## monoclinic ordered Ga1.5Al0.5S3 [Cm, #8]
PBE+D3 results
calculated minimum vertical band gap: 1.200 eV

## tetragonal BiF5 [I4/m, #87], neutral hydrogen interstitial, 24-atom cell
PBEsol+D3(BJ) results
calculated widest band gap in the vicinity of the Fermi level: 3.481 eV
calculated HOMO-LUMO gap: 0.000 eV